Simulation summary

Crystal  Symmetry  System  experiment  Theory  Remark  Result
La3TiAl2O9  P-3m1  -  -  r2SCAN  -  electron spin polarization in an energy window around EF 81.33 %
triclinic K2MgZrSe3S  P1, No. 1  -  -  PET-OMat-S (machine-learned potential)  -  arithmetic mean of the Voigt and Reuss shear moduli 22.89 GPa; Young's modulus E in the Hill approximation 57.37 GPa; highest Gamma-point phonon wavenumber of the calculated cell 282.7 1/cm; energy relative to the Pm ordering 4.037 meV atom⁻¹; Poisson's ratio (Voigt–Reuss–Hill average) 0.253; polycrystalline longitudinal elastic wave velocity vl 4.330 km s⁻¹
tetragonal Ce2ZnNiN  P4/mmm, No. 123  -  -  PBEsol  -  density 7.830 g/cc; nearest-neighbor distance averaged over all atoms 2.353 Å; lattice parameter a 4.748 Å; lattice parameter c 3.936 Å; average nearest-neighbor distance at the 2-coordinate Zn site 1.968 Å
TaW6Al  R-3m  -  -  PET-OMat-S (machine-learned potential)  -  average volume per atom 16.2 Å3/atom
SnReSSe3  Pm  -  -  r²SCAN+rVV10  -  theoretical Eg 0.00 eV
tetragonal Ba4SiGe3N8  P-4, No. 81  -  -  HSE06  -  theoretical Eg (direct) 3.936 eV
triclinic C11H8BrN3O  P-1, No. 2  under 3 GPa  -  LDA  doubtful  me* 2.36 m₀
PuCo3  R-3m  +0.5% biaxial strain in the (0001) plane  -  PBEsol  doubtful  N(E) within ~0.4 eV of EF 1.997 states/eV per atom; electron spin polarization in an energy window around EF 72.08 %; highest spin magnetic moment among all atomic sites 4.547 Bohr magnetons; strain energy per atom 0.560 meV atom⁻¹; direction-averaged in-plane stress σip (positive for tension) 1.352 GPa
hexagonal TaNb2WS8  P-6m2, No. 187  -  -  r²SCAN-L  doubtful: it includes the strain energy of another functional's geometry  E_f -1.11 eV per atom
Ti4AlN3  P63/mmc  +5.4% shear strain between [1-100] and [11-20]  -  MACE-MPA-0 (machine-learned potential)  -  strain energy per atom 14.22 meV atom⁻¹; σ_shear 7.424 GPa
cubic K3WO4F  P-43m, No. 215  -  -  PET-OMat-S (machine-learned potential)  -  polycrystalline longitudinal elastic wave velocity vl 3.415 km s⁻¹; polycrystalline transverse sound velocity 1.687 km s⁻¹; Debye temperature from elastic constants 203.9 K
monoclinic Mo4Mn5CrCo2  C2/m, No. 12  -  -  r2SCAN  -  Debye temperature from elastic constants 553.5 K
rhombohedral silver indium diselenide  R3m, No. 160  -  -  PBEsol  -  N(E) within ~0.4 eV of EF 0.175 states/eV per atom
YAgO2  R-3m  -  -  r2SCAN  -  arithmetic mean of the Voigt and Reuss shear moduli 30.74 GPa; Young's modulus E in the Hill approximation 84.72 GPa; elastic tensor component C11 179.4 GPa; elastic tensor component C12 62.59 GPa; elastic tensor component C13 79.19 GPa
Cu6Fe2ZrS8  P-4m2  -  -  PBEsol  not the ground state  E_f -0.49 eV per atom
MnGa2Al6  P-62m  -  -  mBEEF  -  average volume per atom 15.4 Å3/atom
Ti3TaMn4  C2/m  -  -  HSE06  doubtful: it includes the strain energy of another functional's geometry  energy relative to the Pmmm ordering -2.172 meV atom⁻¹
tetragonal ordered Sr0.8Ca0.2O  I4/m, No. 87  -  -  r2SCAN  -  bulk modulus B0 97 GPa
monoclinic Ga6As3P2Sb  Cm, No. 8  +3% axial strain in the [001] direction  -  TASK  -  theoretical Eg (direct) 0.885 eV
monoclinic AgZnGaS3  Cm, No. 8  +2% (001) biaxial strain  -  HSE06  -  theoretical Eg 1.86 eV
hexagonal TiAuAl  P63/mmc, No. 194  +1.5% (10-10) biaxial strain  unstrained TiAuAl (InNi2 type, P63/mmc): a = 4.407, c = 5.829 Å (annealed at 500 C, quenched, X-ray powder diffraction)  r2SCAN  -  lattice parameter c 5.840 Å; density 9.108 g/cc; nearest-neighbor distance averaged over all atoms 2.659 Å; minimum first-shell distance around Al 2.537 Å; longest Al bond length in the first coordination shell 2.959 Å; out-of-plane strain ε⊥ for the (10-10) orientation -1.114 %
orthorhombic PbFBr  Cmcm, No. 63  -  -  vdW-DF-cx  -  me* 0.35 m₀
tetragonal Ru2PtGa3  P4/mmm, No. 123  -  -  MS-PBEl  -  average volume per atom 13.8 Å3/atom
tetragonal BaLaFe2O5  P4/mmm, No. 123  ISPIN = 1  -  PBEsol  -  N(E) within ~0.2 eV of EF 1.280 states/eV per atom
hexagonal Sc2GeTe  P63/mmc, No. 194  -  -  HSE06  -  theoretical Eg 0.00 eV
hexagonal Sr4PdCuZn2  P-6m2, No. 187  with the lattice vectors of Ba4PdCuZn2  -  r²SCAN+D3(BJ)  -  bulk modulus B0 10 GPa
trigonal KAg2TlSe2  P-3m1, No. 164  -  -  r2SCAN  -  average volume per atom 26.7 Å3/atom
rhombohedral KLiNb2S6  R3, No. 146  +3% (10-10) biaxial strain, out-of-plane dimension fixed  -  MACE-MPA-0 (machine-learned potential)  -  strain energy per atom 6.522 meV atom⁻¹; direction-averaged in-plane stress σip (positive for tension) 1.215 GPa
tetragonal MnCdAl2  I4/mmm, No. 139  -  -  PBEsol  not the ground state  magnetic moment 0.31 μB/atom
trigonal Ni7Au2  P-31m, No. 162  -  -  MACE-MPA-0 (machine-learned potential)  -  elastic tensor component C44 59.84 GPa; Poisson's ratio (Voigt–Reuss–Hill average) 0.334; polycrystalline longitudinal elastic wave velocity vl 4.702 km s⁻¹; polycrystalline transverse sound velocity 2.349 km s⁻¹; Debye temperature from elastic constants 336.6 K
monoclinic Ta2Mo4C3  Cm, No. 8  -  -  r2SCAN  -  density 11.14 g/cc; nearest-neighbor distance averaged over all atoms 2.127 Å; lattice parameter a 10.84 Å; unit-cell edge length b 3.081 Å; lattice parameter c 7.133 Å; interaxial angle β in the conventional cell 102.0 degrees
CaMgZnSi2  I-4m2  on the lattice of CaAgZnSi2  -  PBEsol  -  N(E) within ~0.2 eV of EF 0.316 states/eV per atom; arithmetic mean of the Voigt and Reuss shear moduli 40.38 GPa; Young's modulus E in the Hill approximation 104.4 GPa; elastic tensor component C11 129.0 GPa; elastic tensor component C12 50.34 GPa; elastic tensor component C13 61.01 GPa